DFT results

DFT-PBEsol run on OH-terminated α-cristobalite SiO2(101) with 4.9 single Si-OH groups per nm², band of the symmetric Mo-Cl stretch of Cl bonded to Mo (mixed with the skeletal bend at Mo bonded to two Cl and three O; torsion of OH bonded to Si; one mode per cell) at the reacting site after the step O-MoOCl3* + H2O → O-MoOCl2(OH)* + HCl (earlier: MoOCl4 binds at O-H and loses Cl as HCl), supercell cross-section 1.6 nm² (remark: not checked against measurements; the product may have lower forms; less sure, as it couples to atoms that were held; rough, from few k-points) finished: per-cell infrared absorption intensity summed over x and y in the surface plane = 150 km/mol
r2SCAN+rVV10 run on bare Ru(0001), band of the skeletal bend at B bonded to two F and Ru (mixed with the Ru-F stretch of F bonded to B and Ru; the higher in wavenumber of 2 such; one mode per cell) at the reacting site before the step F* + BF2* → BF3 (earlier: BF3 dissociates at its bond to F), 1.0 nm² cell (remark: not checked against measurements) finished: IR intensity per cell from the dynamic dipole normal to the surface = 12 km/mol